DFT results

Formula & System & Method & Remark & Result \\
\hline
O_i close to the Si(110)–SiO$_{2}$ boundary & depth 5.7 Å in a-SiO$_{2}$ from interface 2, q = 0: 1 H and 1 O neighbours, q = -2: 1 H and 1 Si neighbours & HSE & one site in one model; the defect moves or rebonds away from this site & total spin magnetisation in charge state -1 1 Bohr magnetons; nearest-neighbour distance of the O atom (O–H), q = -1 0.958 Å; intrinsic atomic orbital (IAO) partial charge of O in charge state -1 -0.85 e; maximum Hirshfeld spin moment on a single atom (O), charge state -1 0.81 Bohr magnetons \\
F diffusion in the fcc Rh matrix, away from grain boundaries & - & GGA-PBEsol & the same calculation in r2SCAN missed its lab check & activation enthalpy of diffusion, including any defect formation enthalpy 2.47 eV \\